First-principles data

Mn3Sn2 in Pnma, (001) surface, ending in Sn over Mn / r²SCAN / displacement of surface tin atoms away from the middle of the slab -0.02 angstrom
tetragonal Sn2CdMgP4 (001) surface in I-4, a half layer of P termination above MgSn, from the bulk band edges / HSE06 / valence band maximum below the vacuum level 5.79 eV
tetragonal CoSr2O4 (101) surface in I4/mmm, a half layer of O termination above Sr / r²SCAN / scalar surface stress ½ Tr f (positive if tensile) 1.1 N/m
trigonal TiCaTeO6 in P312, nitrogen substitutional on oxygen, at the defect's most favorable μ limit / r²SCAN with HSE06 band edges / formation energy at the VBM for charge state +1 3.20 eV / formation energy at the VBM for charge state 0 4.56 eV / formation energy at the VBM for charge state -1 7.11 eV
α-quartz SiO2 in P3221, germanium substitutional on silicon complexed with a phosphorus substitutional on silicon / HSE06 / association energy ((Ge_Si-P_Si)[+] from Ge_Si[0] + P_Si[+], positive means attraction) 0.08 eV
α-TiNBr in Pmmn, iron substitutional on titanium, in equilibrium with the competing phases the host would decompose into / r²SCAN+rVV10 with HSE06 band edges (remark: further charges may be stable) / energy of defect formation with the Fermi level at the gap centre 2.17 eV
nordenskiöldine (CaSnB2O6), neutral vacancy on the calcium sublattice, Ca-rich limit / r²SCAN / energy of formation with atoms fixed at their unrelaxed positions 12.24 eV / change in total magnetization 2 μB
Ba3SrNb2O9 in P63/m, (10-14) surface, ending in 2 O over O, from the bulk band edges / r²SCAN / E_vac − E_CBM 1.48 eV
ζ-Mn2N in Pbcn, dilute Zr solute on Mn's site / r²SCAN / enthalpy of dissolution per solute atom at saturation 1.56 eV / volume change 7.0 Å³ per solute atom / magnetic moment of the solute atom 0.1 μB
monoclinic Al4CoB2O10 (001) surface in P21/c, O termination above O and Al / r²SCAN+U / μ_loc (topmost Co atoms) 2.56 μB
BaIrSbO6 in P312, (0001) surface, ending in half a plane of Ba over 3 O / r²SCAN / displacement of surface barium atoms away from the middle of the slab -0.46 angstrom
tetragonal MgCu2GeTe4 in I-42m, antimony substitutional on germanium / r²SCAN+rVV10 with HSE06 band edges / number of unpaired spins in charge state +1 0.00 / number of unpaired spins in charge state 0 1
Sc2GeSe4 in Fd-3m, interstitial Sc / r²SCAN+rVV10 with HSE06 band edges / trap level E_t − E_v (3+/2+) 0.25 eV / trap depth E_c − E_t (3+/2+) 1.00 eV
devitrite (Ca3Na2Si6O16), phosphorus substitutional on silicon, most favourable growth environment for this defect, position 2i, (x, y, z) = (0.29, 0.92, 0.65) / r²SCAN with HSE06 band edges / energy of defect formation with the Fermi level at the gap centre 0.56 eV
B1 ZrN, dilute lanthanum substitutional on zirconium / r²SCAN / enthalpy of dissolution per solute atom at saturation 1.28 eV / volume change 10.8 Å³ per solute atom / vacancy–solute binding energy at the most strongly binding neighbor site 0.05 eV
Sc4SiS2 in Cmcm, (001) surface, ending in half a plane of ScSi over Sc / r²SCAN / scalar surface stress ½ Tr f (positive if tensile) 0.6 N/m
triclinic Na2H4Te2O7 (101) surface in P-1, TeO termination above O, from the bulk band edges / HSE06 / E_vac − E_CBM 1.82 eV
monoclinic YCsP2O7 (010) surface in P21/c, O termination above O, from the bulk band edges / r²SCAN / valence band maximum below the vacuum level 6.01 eV
tetragonal Ni4Ti2HfSb4 (101) surface in I-42m, Ni termination above TiSb, from the bulk band edges / r²SCAN / E_vac − E_CBM 3.80 eV
rutile-type PdF2 (102) surface in P42/mnm, F termination above Pd, from the bulk band edges / r²SCAN / valence band maximum below the vacuum level 6.79 eV
hexagonal Be3SrO4 in P-62c, lithium substitutional on strontium / r²SCAN with HSE06 band edges (remark: further charges may be stable) / zero-phonon line energy E_ZPL for capture of an electron by the defect with charge 0 4.11 eV / Franck–Condon relaxation energy on electron trapping by the 0 charge state 1.24 eV / avg. phonon energy (e⁻ capture at q = 0) 83 meV / lower bound to the Huang-Rhys S factor for electron capture at a centre in charge state 0 14.9 / classical CC-diagram barrier to nonradiative electron trapping by a defect of charge 0 1.66 eV / E_em (radiative e⁻ capture, initial charge 0) 2.87 eV
SrF2, strontium vacancy hopping, fluorite-type, q = -2 / CCSD(T) embedded in RPA+ (remark: not checked against measurements) / 1NN hop barrier (d = 4.09 Å) 2.30 eV
ZrRh in Pnma, dilute Fe solute / r²SCAN (remark: it replaces Rh; with a chemical potential of -1.72 eV for the replaced atom) / E_sol relative to the pure solute element 0.42 eV
orthorhombic In4PdSr (100) surface in Cmcm, In4PdSr termination above In4PdSr / r²SCAN / E_surf 0.78 J/m^2